{"formula": "clean monoclinic HfO2(001) slab", "case": "surface Hf atom (bonded to 5 O, and to F of the adsorbate; 0.9 Å below the adsorbate-free surface's top heavy atom; one of 2 alike) beside reacted F2 (split into 2 × F (on Hf)), coverage 0.95 per nm²", "xc": "PBEsol ΔSCF on r2SCAN+rVV10 geometries", "remark": "its lab check passed, but had no case like this; the surface is metastable, as it has a lower form; its calibration, in a metal, may not carry over; other products may be lower; less sure for a transition metal in a compound", "core-level Hf 4f7/2 binding energy (from the vacuum level of the adsorbate-free surface, calibrated to one measured line) [eV]": 22.12}